Computed values

Task: estimate the r2SCAN result for rutile GeO₂ (P4₂/mnm) (spin polarisation off).
Answer: density ρ 6.22 g cm⁻³ and crystal binding energy relative to isolated atoms 5.00 eV/atom
As measured, GeO2 (rutile, P42/mnm) has a cohesive energy of 340.9 kcal/mol. As measured, GeO2 (tetragonal, P42/mnm) has a density of 6.3 g/cm³.

Task: estimate the r2SCAN+rVV10 result for Hf2MoO7 (P21/c).
Answer: density ρ 8.01 g cm⁻³, formation energy ΔEcp relative to the most competing phases 53 meV atom⁻¹ and crystal binding energy relative to isolated atoms 7.04 eV/atom

Q: What does r2SCAN+rVV10 give for orthorhombic O2 Rb2 S1 Sn1 (Cmcm)?
A: The density ρ is 4.46 g cm⁻³, the formation energy ΔEcp relative to the most competing phases is -28 meV atom⁻¹ and the crystal binding energy relative to isolated atoms is 3.98 eV/atom.

Task: estimate the r2SCAN result for AlHfO2(BO3) (Cc).
Answer: density ρ 6.05 g cm⁻³, formation energy ΔEcp relative to the most competing phases 35 meV atom⁻¹ and crystal binding energy relative to isolated atoms 7.04 eV/atom